Simulation summary

Calculations on C₇H₅NO₅ (P1̄) with DFT (LDA) yield a calculated direct gap E_g,dir of 2.398 eV.
Calculations on Al₂CS (I4̄2d) with SevenNet-l3i5 (machine-learned potential) yield an elastic stiffness constant C44 of 76.03 GPa, a ν_VRH of 0.305, an isotropic aggregate V_P of 8.454 km/s, a transverse wave speed c_T in a polycrystalline solid of 4.479 km/s and a θ_D from elastic constants of 596.8 K.
Calculations on Mg₂HgZn₂Se₅ (R3m) with DFT-PBEsol yield a calculated direct gap E_g,dir of 0.527 eV.
Calculations on SrNiGe₂ (Cmcm) (ε_biax = -1.2% in the (010) plane) with DFT-r2SCAN yield a longest Ge–neighbour distance in the first coordination sphere of 2.546 Å and a strain along the (010) plane normal of 1.056 %.
Calculations on Ag4SnSiS2Te4 (Cm) (+3.6% uniaxial strain along [010]) with SevenNet-l3i5 (machine-learned potential) (remark: doubtful: it relaxed to a cell whose proportions differ from the given one's by over 8%) yield an energy difference ΔE with respect to the unstrained lattice of 2.058 meV per atom and an applied uniaxial stress (σ > 0 for tension) of 0.662 GPa.
Calculations on Ni₃CuAl₆ (P3m1) (strained +1.5% in shear between [11̄00] and [0001]) with DFT-PBEsol yield a calculated VBM–CBM gap of 0.00 eV.
Calculations on VMoS₂Te₂ (R3m) with PBEsol+DMFT yield a maximum PM-phase persistent d-shell moment of 0.665 Bohr magnetons, a maximum instantaneous local moment of a d shell of 1.929 Bohr magnetons and a quasiparticle mass renormalisation of 1.623.
With rev-vdW-DF2, we obtain for HfVSe₂Te₂ (P3m1) a net magnetization of 0.19 μB per atom.
With GFN1-xTB (tight binding), we obtain for InGa3P2As2 (Cm) a mean atomic volume of 23.6 Å³/atom.
With rev-vdW-DF2, we obtain for SiSeS (Pm) (remark: doubtful: it relaxed to a cell whose proportions differ from the given one's by over 8%) a mean atomic volume of 26.1 Å³/atom.
With vdW-DF2, we obtain for TiFe₂Al (P4/mmm) (ε_biax = -1.5% in the (100) plane) a DOS within ~0.2 eV of E_F of 1.222 states/eV per atom, an average electron speed at the Fermi level of 1.916 10⁵ m/s, a spin polarisation near the Fermi level of -27.31 %, a maximum spin magnetic moment on a single atom of 0.190 Bohr magnetons, an energy difference ΔE with respect to the unstrained lattice of 6.326 meV per atom and a mean in-plane normal stress in the tension-positive convention of -5.044 GPa.
With PET-OMat-S (machine-learned potential), we obtain for Co₃NiGa₂ (P3̄m1) an elastic stiffness constant C44 of 58.89 GPa, a ν_VRH of 0.345, an isotropic aggregate V_P of 5.426 km/s, a transverse wave speed c_T in a polycrystalline solid of 2.636 km/s and a θ_D from elastic constants of 389.8 K.
With DFT-PBEsol, we obtain for K₂ZrTiO₆ (Cm) (ε = +1.6% along [100], all other strain components zero) (remark: doubtful) a hole conductivity effective mass (directional harmonic mean) of 4.104 m₀.
With TM, we obtain for anti-La2O3-type magnesium nitride a mean atomic volume of 11.4 Å³/atom.
Experiment gives unstrained Y2S3 (P21/m) a refractive index of 2.61 (at 589 nm). With DFT-HSE06, we obtain for yttrium sulfide (Y₂S₃) (Fddd) (in the unit cell of Sc₂S₃) a strong-absorption edge at α = 10 × 10⁴ cm⁻¹ of 2.827 eV, an optical reflectivity at a wavelength of 589 nm of 22.80 %, a refractive index at 589 nm of 2.828, a 589 nm extinction coefficient of 0.000, a refractive index at 193 nm of 2.667 and a 193 nm extinction coefficient of 1.126.
Calculations on BiCrCl₆ (C2) (uud spin arrangement) with rVV10 yield an average nearest-neighbour interatomic distance of 2.427 Å.
Calculations on NbRu₂Zn (Fm3̄m) with DFT-HSE06 yield a DOS within ~0.2 eV of E_F of 0.582 states/eV per atom and an average electron speed at the Fermi level of 5.155 10⁵ m/s.
Calculations on ScInO₃ (Pmn2₁) (in the unit cell of YScO₃) with DFT-HSE06 yield a calculated VBM–CBM gap of 3.46 eV.
Calculations on ZrIrNiSn (R3m) with DFT (LDA) yield a DOS within ~0.2 eV of E_F of 0.760 states/eV per atom and an average electron speed at the Fermi level of 3.110 10⁵ m/s.
Calculations on CuGeF₄ (C2/c) with DFT-PBEsol yield a maximum spin magnetic moment on a single atom of 0.663 Bohr magnetons.
With DFT-r2SCAN, we obtain for Ru₃NiGa₄ (R3̄m) a DOS within ~0.2 eV of E_F of 0.285 states/eV per atom.
Calculations on CsMg₃ZnPAs₂ (Pmm2) (ε_biax = -1% in the (010) plane) with G0W0+BSE yield a median ħω of optical transitions of 4.377 eV.
With AM05, we obtain for AlB2-type yttrium diboride a DOS within ~0.4 eV of E_F of 0.353 states/eV per atom.
Calculations on IrCo₂PdGa₄ (C2) with DFT-PBEsol yield a DOS within ~0.4 eV of E_F of 0.536 states/eV per atom, a spin polarisation near the Fermi level of 2.97 %, a maximum spin magnetic moment on a single atom of 0.627 Bohr magnetons and an energy difference ΔE with respect to the R3̄m ordered configuration of 0.180 meV per atom.